First-principles data

Within DFT (r2SCAN), a neutral indium-site vacancy in ScCuIn (space group #194) (36-atom cell) is found to have an electronic density of states near the Fermi level (within about 0.4 eV) of 0.598 states/eV per atom.

The (11-20) surface of Ti2V2CN3 (space group R-3m) (5.9 Å film) was studied in hybrid DFT (HSE06), where its electronic density of states near the Fermi level (within about 0.2 eV) equals 0.302 states/eV per atom.

Within DFT (r2SCAN), SrCu (space group #166) is found to have a unit-cell edge length a of 4.301 Å, a length of lattice vector c of 23.41 Å, a ρ of 4.016 g/cm^3, a mean NN distance of 2.831 Å and a shortest interatomic distance of 2.483 Å.

a (110)-oriented silver aluminate surface (space group #122) (7.0 Å film) was studied in r2SCAN+D3(BJ), where its E_vac − E_CBM equals 4.21 eV.